First-principles data

MgYPdCu (space group F-43m) | DFT-r2SCAN | λ<sub>ep</sub>: 0.804 | electron mean free path (EMFP) at 300 K: 4.241 nm
InZrSb<sub>2</sub> (space group #38) | DFT-r2SCAN | λ<sub>ep</sub>: 0.356 | electron mean free path (EMFP) at 300 K: 11.86 nm
CoCuIn3 (space group P3m1), +2% biaxial strain in the (11-20) plane | DFT-r2SCAN | λ<sub>ep</sub>: 0.166 | electron mean free path (EMFP) at 300 K: 15.70 nm
Zn<sub>2</sub>Ni<sub>6</sub>C (space group #225) | DFT-r2SCAN | λ<sub>ep</sub>: 0.069 | electron mean free path (EMFP) at 300 K: 30.68 nm
Mo<sub>3</sub>NbTaW (space group #35) | DFT-r2SCAN | λ<sub>ep</sub>: 0.283 | electron mean free path (EMFP) at 300 K: 15.69 nm
Nb<sub>3</sub>HfN<sub>4</sub> (space group #25) | DFT-r2SCAN | λ<sub>ep</sub>: 0.492 | electron mean free path (EMFP) at 300 K: 4.166 nm
RhRu<sub>7</sub> (space group #42) | DFT-r2SCAN | λ<sub>ep</sub>: 0.469 | electron mean free path (EMFP) at 300 K: 7.353 nm
WTa<sub>2</sub>CN<sub>2</sub> (space group #6), lattice parameters set to Ta<sub>2</sub>NbCN<sub>2</sub> values | DFT-PBEsol | λ<sub>ep</sub>: 0.182 | electron mean free path (EMFP) at 300 K: 17.86 nm